DFT results

r2SCAN+U shifted to the HSE06 gap run on Mn₂ErO₅ (Pbam) finished: static index of refraction (electronic only) = 2.26, high-frequency dielectric constant ε∞ = 5.11, refractive index at 589 nm = 2.36, optical birefringence (λ → ∞) = 0.173, refractive-index anisotropy at 589 nm = 0.187, constringence = 17
DFT (r2SCAN) run on Zn₄MgSc (F4̄3m) finished: interband imaginary permittivity ε″ at 3 eV = 11, interband imaginary permittivity ε″ at 5 eV = 6.4
r2SCAN shifted to the HSE06 gap run on BeLuLa₃S₇ (P6₃) finished: static index of refraction (electronic only) = 2.47, high-frequency dielectric constant ε∞ = 6.12, refractive index at 589 nm = 2.64, optical birefringence (λ → ∞) = 0.001, refractive-index anisotropy at 589 nm = 0.014, energy at which direct absorption first reaches 1 per micrometre = 2.47 eV
r2SCAN+rVV10 run on C₁₄H₄N₂O₈Pb₂ (C2/c) finished: K/μ = 3.18, speed of longitudinal sound waves = 3.20 km s⁻¹, shear wave velocity = 1.51 km s⁻¹, Debye sound velocity vD = 1.70 km s⁻¹, Debye temperature = 222 K, κL,min = 0.67 W m⁻¹ K⁻¹
r2SCAN+U+rVV10 run on MnF₆ (P1̄) finished: magnetization = 0.14 T
r2SCAN+rVV10 run on Ba2RhZnN (P4/mmm) finished: R(450 nm) = 50 %, R(550 nm) = 53 %, R(633 nm) = 49 %, R(650 nm) = 48 %
DFT (r2SCAN) run on Rh₅TaMg₂B₂ (P4/mbm) finished: number of electrons in occupied 5d states per Ta atom = 3.8, tantalum 5d band centre (filled states only, Fermi level at zero) = -3.73 eV, number of electrons in occupied 4d states per Rh atom = 8.3, rhodium 4d band centre (filled states only, Fermi level at zero) = -3.44 eV, number of electrons in occupied 2p states per B atom = 2.5, boron 2p band centre (filled states only, Fermi level at zero) = -4.85 eV
DFT (r2SCAN) run on SnCaF₆ (P312) finished: EFG Vzz (F) = 11.6 ×10²¹ V/m², EFG asymmetry (F) = 0.09
DFT (r2SCAN) run on Ga₄LaNa (P6̄m2) finished: interband imaginary permittivity ε″ at 3 eV = 17, interband imaginary permittivity ε″ at 5 eV = 6.4
DFT (r2SCAN) run on Al₁₆Pd₃Y₄ (P4/mmm) finished: N_4d(EF) of Y in states/(eV·Y atom) = 0.32, N_4d(EF) of Pd in states/(eV·Pd atom) = 0.085, N_3p(EF) of Al in states/(eV·Al atom) = 0.13
DFT (r2SCAN) run on TiMnRbSe₃ (P2₁/m) (remark: With all its spins parallel, the crystal lies 56 meV per spin above this order in r2SCAN+rVV10, which is far less than in the model. So its spins don't follow the model, and none of these values can be relied on) finished: mean-field critical temperature = 671 K, ΘCW = -391 K, magnon energy bandwidth = 388 meV, maximum magnon propagation speed = 32 km s⁻¹, slowest magnon speed = 2.1 km s⁻¹
r2SCAN+U run on FeLa₂CaO₆ (P1̄) finished: band gap pressure coefficient = 25.1 meV/GPa, computed band-gap deformation potential dE_g/d ln V = -3.52 eV, computed volume deformation potential of the minimum direct band gap = -3.51 eV, log-log slope of magnetic moment versus volume = 0.72, bulk modulus B = 140 GPa
DFT (r2SCAN) run on Ce2Si7 (Cmmm) finished: σ_abs/V for a small spherical nanoparticle in water at λ = 400–700 nm = 8.4 μm²/μm³, σ_abs/V for a small spherical nanoparticle in water at λ = 700–1350 nm = 2.8 μm²/μm³
r2SCAN+U run on Fe₅P₆TeO₂₄ (P1) finished: elastic constant C24 = -17.4 GPa, elastic constant C25 = -7.3 GPa, elastic constant C26 = -23.7 GPa, elastic constant C34 = -9.2 GPa, elastic constant C35 = -16.3 GPa, elastic constant C36 = -14.1 GPa
hybrid DFT (HSE06) run on AcSeS (P2₁/c) finished: computed band-gap energy = 0.75 eV
hybrid DFT (HSE06) run on C13H16O4 (P-1) finished: computed band-gap energy = 3.71 eV
r2SCAN+rVV10 run on PaCs₂IBr₅ (I4mm) finished: density-of-states mass of conduction electrons = 19 m_0, effective density of states at the conduction band edge at 300 K = 2.1e+21 cm⁻³, gap to the next-higher conduction band in the same spin channel = 0.00 eV, density of states effective mass of holes = 22 m_0, effective valence band density of states (300 K) = 2.6e+21 cm⁻³, energy offset ΔE to the next same-spin valence band = 1.92 eV
DFT (r2SCAN) run on CuCaBaGe₃ (Fmmm) finished: computed band-gap energy = 0.00 eV
DFT (r2SCAN) run on τ-AlMn (P4/mmm) finished: formation energy from the elements = -0.32 eV per atom; vs experiment: AlMn (phase not stated): formation enthalpy -43.4 kJ/mol, or -0.225 eV/atom
DFT (r2SCAN) run on Ga₂PtSr (Cmcm) finished: width of the hyperbolic region = 0.00 eV, absorptive part ε2 of the interband dielectric function averaged from 800 to 2500 nm = 30
DFT (r2SCAN) run on Zn₂AuLa₈ (C2/m) finished: bulk modulus K = 37 GPa
DFT (r2SCAN) run on Sc4ZnIn3 (P4/mmm) (remark: metallic, and in good metals electrons carry most of the heat) finished: K/μ = 1.99, speed of longitudinal sound waves = 4.64 km s⁻¹, shear wave velocity = 2.55 km s⁻¹, Debye sound velocity vD = 2.84 km s⁻¹, Debye temperature = 305 K, κL,min = 0.70 W m⁻¹ K⁻¹
DFT (r2SCAN) run on ZnAgScLa (F4̄3m) finished: interband imaginary permittivity ε″ at 0.5 eV = 79, interband imaginary permittivity ε″ at 0.75 eV = 44, interband imaginary permittivity ε″ at 1 eV = 29, interband imaginary permittivity ε″ at 1.25 eV = 24, interband imaginary permittivity ε″ at 1.5 eV = 18, interband imaginary permittivity ε″ at 2 eV = 7.6
DFT (r2SCAN) run on Np₃PaSr₄N₈ (R3̄m) finished: computed band-gap energy = 0.00 eV
r2SCAN+rVV10 run on C₁₂H₈ClFN₄O₇ (P1̄) finished: number of electrons in occupied 2p states per N atom = 2.3, centre of gravity of the occupied N 2p states with respect to the top of the valence band = -7.88 eV, number of electrons in occupied 3p states per Cl atom = 5.0, centre of gravity of the occupied Cl 3p states with respect to the top of the valence band = -2.79 eV, number of electrons in occupied 2p states per F atom = 5.2, centre of gravity of the occupied F 2p states with respect to the top of the valence band = -5.54 eV
r2SCAN+rVV10 run on SnYTe (P4/nmm) finished: smallest tin–tin separation d_min = 2.96 Å, nearest-neighbour bond length d(Y–Te) = 3.11 Å
DFT (r2SCAN) run on Zn₆Au₅Mg (Immm) finished: CIELAB lightness L* = 88, CIE a* = 2, CIELAB b* = 3, colour coordinate C* (CIELAB) = 3
r2SCAN+rVV10 run on C₁₆Cl₆F₄ (P2₁/c) finished: average C Bader charge = 0.23 e, average Cl Bader charge = -0.16 e, average F Bader charge = -0.68 e
DFT (r2SCAN) run on Cu₃NiSr₂As₄ (P4̄m2) finished: EFG Vzz (Sr) = -0.66 ×10²¹ V/m², EFG asymmetry (Sr) = 0.75, Sr NQCC (absolute value) = 4.89 MHz, max. NQR freq. (Sr) = 0.777 MHz, EFG Vzz (Ni) = 0.80 ×10²¹ V/m², EFG asymmetry (Ni) = 0.00
DFT (r2SCAN) run on Ba2EuPaO6 (P21/c) finished: unsigned on-site spin magnetic moment (Eu, w/ SOC) = 5.93 μ_B, total spin magnetic moment with spin-orbit coupling = 5.98 μB per formula unit
DFT (r2SCAN) run on LaCaSr₂O₄ (P2/m) finished: light transmittance τv of a 10 nm layer = 94 %, width of the hyperbolic region = 0.00 eV, absorptive part ε2 of the interband dielectric function averaged from 800 to 2500 nm = 0.73
DFT (r2SCAN) run on AlGaHf (Imma) finished: worst-axis ρ0λ = 45.2 ×10⁻¹⁶ Ω m²